Simulation summary

MgS in P6_3mc, No. 186, uniaxial [1-100] strain of -1.5%, laterally clamped | PBEsol+D3 | energy relative to the unstrained structure: 1.382 meV per atom | uniaxial tensile stress (negative in compression): -1.325 GPa
Sn3N2P2 in P2_1/m, No. 11 | PBEsol | lowest zone-center optical phonon frequency (negative if imaginary): 33.89 cm⁻¹
NbHfSr2O6 in I4/m, No. 87 | PBE | volume: 14 Å^3/atom
FePSe3 in R-3, No. 148 | r2SCAN+rVV10 (remark: doubtful: the gap is so narrow that the bands may be crossed or inverted) | computed lowest direct band-gap energy E_dir: 0.260 eV [lab value: FePSe3 (rhombohedral, R-3): optical gap = 1.3 eV]